Calculated properties

OH-terminated amorphous HfO₂ (6.7 OH nm⁻²), loss peak (mostly the bend of OH bonded to two Hf) in the infrared difference spectrum (after less before, reacting groups only, field normal to the surface, 20 cm-1 line width) of the step O-HfCl3* + H2O → O-HfCl2(OH)* + HCl (earlier: HfCl4 binds at O-H and loses Cl as HCl), simulation cell of 1.2 nm² by r2SCAN+rVV10 (remark: not checked against measurements; one small patch, and a learned potential made the glass; the product may have lower forms) => per-cell reduction in infrared intensity I_IR, from peak height as a single-line equivalent 4.8 km/mol
low quartz (SiO₂), carbon–fluorine defect pair (CSi–FO), M_tot = 0 μ_B at q = +1, M_tot = 1 μ_B at q = 0, metastable state at q = 0 by r2SCAN meta-GGA (remark: such values missed their lab check) => lattice relaxation energy in charge state +1, starting from the relaxed structure of charge state 0 2.49 eV, Huang–Rhys factor in charge state +1, starting from the geometry of charge state 0 46, accepting-mode phonon energy ħΩ for charge state +1, along the +1/0 configuration coordinate 50 meV, lattice relaxation energy in charge state 0, starting from the relaxed structure of charge state +1 1.92 eV, Huang–Rhys factor in charge state 0, starting from the geometry of charge state +1 31, accepting-mode phonon energy ħΩ for charge state 0, along the +1/0 configuration coordinate 56 meV
elementary step SiH(CH₃)₃* → Si(CH₃)₃* + H* on (CH₃)₃CN-covered Mo(110) with 2.9 preadsorbed (CH₃)₃CN per nm², A = 1.75 nm² by rev-vdW-DF2 (remark: this method missed its lab check on clean surfaces' barriers; any barrier to entering the layer is left out; the saddle is mainly another motion than the bond's breaking) => energy of the activated complex relative to the reactant in the gas phase 0.17 eV
initially bare GaN(10-10), after replacing 2 N by 3 O at 6.1 places per nm², cell area 0.99 nm² by r2SCAN+rVV10 => valence-band maximum (VBM) of the upper half-slab on the absolute vacuum scale -8.20 eV, LUMO level of the upper half of the slab relative to vacuum -5.83 eV
F-covered Si(100)-p(2×1) with all dimers doubly occupied (one F per dimer Si), C atom (in C5H2F6O2; bonded to H and 2 C) of reacted hexafluoroacetylacetone (enol) (inserted into a surface Si-Si bond), adsorption density 0.85 nm⁻² by r2SCAN on r2SCAN+rVV10 geometries (remark: other products may be lower) => C Bader charge (ground state) 0.02 e, final-state partial charge on C from Bader analysis, including the charge of the core hole -1.21 e, core-hole-induced increase in the adsorbate's Bader electron count (overestimates CT) 0.20
bare Ru(0001), band of the Si-Cl stretch of Cl bonded to Si (mixed with the Ru-Si stretch of Si bonded to three Cl and Ru; one mode per cell) at the reacting site after the step SiCl4 → SiCl3* + Cl*, 1.0 nm² cell by GGA-PBEsol (remark: the product may have lower forms) => average length of the stretching bonds 2.064 angstrom
clean Rh(111) single-crystal surface, ordered monolayer of the phosphonic acid C11H23O3P (R-PO(OH)2 → RPO3H* + ½ H2, R = undec-10-enyl), 4.02 molecules per square nanometre, with 1 in the computational cell by r2SCAN+rVV10 on rev-vdW-DF2 geometries (remark: not checked against measurements) => SAM formation energy per molecule vs the unfunctionalized surface and gas-phase precursor (negative if exothermic) -2.63 eV, work function of the surface without the monolayer 5.25 eV
CH₃CHCH* → CH₃CCH* + H* on Ir(100) by harmonic transition-state theory on RPBE//rev-vdW-DF2 => log10(k_f/s⁻¹) at 200 °C 12.7, log10(k_f/s⁻¹) at 300 °C 12.7, log10(k_f/s⁻¹) at 400 °C 12.8, log10 of the reverse rate constant in s⁻¹ at 300 °C, per site at unit coverages 3.9